First-principles data

Calculations on GeCO4 (space group P4/nbm, #125) with DFT (PBE) yield a formation energy per atom of -0.64 eV per atom.

Calculations on Rb3NbO8 (space group I-42m) with revTPSS (remark: doubtful: it includes the strain energy of another functional's geometry) yield a formation energy per atom of -1.35 eV per atom.

With r2SCAN+rVV10, we obtain for ordered SnS1.5Se0.5 (space group P21/m, #11) (remark: doubtful: it includes the strain energy of another functional's geometry) a formation energy per atom of -0.55 eV per atom.

With DFT (PBEsol), we obtain for InNaO (space group P4/mmm, #123) (remark: doubtful: it includes the strain energy of another functional's geometry) a formation energy per atom of -0.95 eV per atom.

With DFT (PBE), we obtain for CSi9 (space group Imm2, #44) (remark: doubtful: it includes the strain energy of another functional's geometry) a formation energy per atom of 0.11 eV per atom.

Calculations on PbCdSe2 (space group Cm) with rev-vdW-DF2 yield a formation energy per atom of -0.40 eV per atom.

With SevenNet-0 (machine-learned potential), we obtain for BaSnO2S (space group P4/mmm, #123) a formation energy per atom of -1.64 eV per atom.

Calculations on BNbO4 (space group Cmmm) with rev-vdW-DF2 yield a formation energy per atom of -2.08 eV per atom.

In the lab, AlSb (F-43m) shows a formation enthalpy of -50.2 kJ/mol, or -0.26 eV/atom (zincblende, 300 K). Calculations on AlSb with DFT (PBE) yield a formation energy per atom of -0.19 eV per atom.

Calculations on MgSn3O4 (space group Amm2, #38) with DFT (r2SCAN) (remark: doubtful: the cells may differ in a second way, such as a distortion that only some of them made, so their differences needn't come from the stated change) yield a formation energy per atom of -1.65 eV per atom.

Calculations on ordered InAs0.75P0.25 (space group P-43m, #215) with DFT-LDA yield a formation energy per atom of -0.20 eV per atom.

Calculations on Nb2GaC MAX phase (space group P63/mmc) with AM05 (remark: doubtful: it includes the strain energy of another functional's geometry) yield a formation energy per atom of -0.63 eV per atom.

Calculations on ZnSnO2 (space group I4mm, #107) with PBE+D3(BJ) yield a formation energy per atom of -1.33 eV per atom.

Calculations on LiPd2Sn (space group Fm-3m) with DFT (PBEsol) yield a formation energy per atom of -0.66 eV per atom.

Calculations on Ba2ZrTiO6 (space group P4mm) with WC yield a formation energy per atom of -3.45 eV per atom.

Calculations on HgPbSTe (space group R3m, #160) with DFT (PBEsol) yield a formation energy per atom of -0.20 eV per atom.

With DFT (PBEsol), we obtain for BaPbZr2O6 (space group I4mm) a formation energy per atom of -2.96 eV per atom.

Calculations on Ru2SiO (space group P-6m2, #187) with DFT-LDA (remark: doubtful: it includes the strain energy of another functional's geometry) yield a formation energy per atom of -0.36 eV per atom.

With PET-MAD-S 1.6+D3(BJ) (machine-learned potential), we obtain for ordered Cd0.4Zn0.6S0.8Se0.2 (space group R3m, #160) a formation energy per atom of -0.91 eV per atom.

Calculations on ordered MoS0.5Se0.75Te0.75 (space group Pm, #6) with DFT-LDA (remark: doubtful: it includes the strain energy of another functional's geometry) yield a formation energy per atom of -0.55 eV per atom.

With rSCAN, we obtain for W2CoNi (space group P4/mmm) (remark: not the ground state; doubtful) a formation energy per atom of 0.27 eV per atom.

With DFT (PBEsol), we obtain for Co3Ir (space group P4/mmm) a formation energy per atom of 0.07 eV per atom.

With PBE+U, we obtain for double perovskite Ca2FeMoO6 a formation energy per atom of -2.60 eV per atom.

Calculations on CdZnSnO4 (space group Pmma, #51) with SevenNet-0 (machine-learned potential) yield a formation energy per atom of -1.45 eV per atom.